We ran r2SCAN on Hf3C2As (P63/mmc) and found that its reflectivity at 450 nm is 43 %, its reflectivity at 550 nm is 58 %, its reflectivity at 633 nm is 49 % and its reflectivity at 650 nm is 48 %.
We ran r2SCAN on Ni4PtCu (Cmmm) and found that its electron occupation of the 3d subshell per nickel atom is 8.8, its band center ε_3d − E_F of occupied Ni states is -2.15 eV, its electron occupation of the 5d subshell per platinum atom is 9.1, its band center ε_5d − E_F of occupied Pt states is -3.74 eV, its electron occupation of the 3d subshell per copper atom is 9.7 and its band center ε_3d − E_F of occupied Cu states is -2.89 eV.
In the lab, Mn3(PO4)2 (phase not stated) shows a formation enthalpy of -2.52 eV/atom (298 K). We ran r²SCAN+U on Mn3(PO4)2 (P21/c) and found that its ΔH_f is -2.43 eV per atom.
We ran r2SCAN on ScAuZn3 (Imm2) and found that its reflectivity at 450 nm is 57 %, its reflectivity at 550 nm is 53 %, its reflectivity at 633 nm is 57 % and its reflectivity at 650 nm is 57 %.
We ran r2SCAN on PbAlTeO6 (P-31c) and found that its Drude plasma frequency is 2.59 eV, its root mean square (RMS) electron velocity on the Fermi surface is 3.65 ×10⁵ m/s, its ρ·λ is 28.4 ×10⁻¹⁶ Ω m², its plasma frequency along the direction where it is lowest is 2.30 eV, its largest intraband plasma frequency is 3.09 eV and its resistivity–mean free path product along the best axis is 21.4 ×10⁻¹⁶ Ω m².
We ran r2SCAN on Pd8Sb (I4/mmm) and found that its Pd–Pd nearest-neighbor distance is 2.76 angstrom and its d_NN(Pd–Sb) is 2.78 angstrom.
We ran r2SCAN on ordered In0.5Ga1.5O3 (Cm) and found that its principal component of the electric field gradient at the indium site is -3.29 ×10²¹ V/m², its (V_xx − V_yy)/V_zz at the In site is 0.06, its magnitude of C_Q(In) is 61.3 MHz and its highest In NQR frequency is 10.2 MHz.
We ran r2SCAN on TbCo2In (Pmma) and found that its average net Bader charge per Tb atom is 1.42 e, its average net Bader charge per Co atom is -0.39 e and its average net Bader charge per In atom is -0.63 e.
We ran r2SCAN on ZnSbAsO6 (P-31c) and found that its computed lowest direct energy gap with spin–orbit effects is 2.77 eV.
When shandite-type Pd3Pb2S2 is calculated with r2SCAN, the average net Bader charge per Pd atom is -0.07 e, the average net Bader charge per Pb atom is 0.75 e and the average net Bader charge per S atom is -0.64 e.
We ran r²SCAN+U on Ca2CoF6 (P21/c) and found that its Θ_CW is 0.22 K.
When La8Si3Sb3 (C2) is calculated with r²SCAN+rVV10, the La 5d partial density of states at the Fermi level per eV per La atom is 1.41, the La 4f partial density of states at the Fermi level per eV per La atom is 0.11, the Si 3p partial density of states at the Fermi level per eV per Si atom is 0.20, the Sb 5s partial density of states at the Fermi level per eV per Sb atom is 0.010 and the Sb 5p partial density of states at the Fermi level per eV per Sb atom is 0.12.